Formula; Space group; Method; Mean distance between the Sc site and its first-shell neighbors [angstrom]
Sc4N2O3; C2/m; DFT-r2SCAN; 2.143
Sc4TiO8; C2/m; DFT-r2SCAN; 2.090